PBEsol+SOC predicts that a slab cut parallel to the (0001) plane of Co3Ti (about 8 Å thick, with Pt for the outermost Ti) (remark: doubtful) has a D(E) averaged from about 0.2 eV below to about 0.2 eV above EF of 1.110 states/eV per atom, a maximum atom-resolved spin moment of 1.493 μB and a largest magnitude of the atomic orbital moment μL of 0.086 μB. HSE06 gives the (110) face of Al2CoFe in Fm-3m (4.0 Å film) a D(E) averaged from about 0.2 eV below to about 0.2 eV above EF of 0.176 states/eV per atom, a spin polarization near the Fermi level of 53.33 % and a maximum atom-resolved spin moment of 3.040 μB.